First-principles data

Al1 Fe1 La2 O6 (R-3), biaxially strained by +1.5% in the (0001) plane by DFT (PBEsol) → unit-cell edge length a 5.444 Å, cell length c 13.01 Å, D_calc 6.811 g/cm3, average nearest-neighbor distance 2.015 Å, d_min(La–first shell) 2.455 Å, distance from lanthanum to the furthest atom in its first coordination sphere 2.989 Å
TaVS5 (I4mm), at 1 GPa by DFT (PBE) → unit-cell edge length a 6.316 Å, cell length c 11.02 Å, D_calc 2.963 g/cm3, average nearest-neighbor distance 2.227 Å, d_min(V–first shell) 2.173 Å, distance from vanadium to the furthest atom in its first coordination sphere 2.247 Å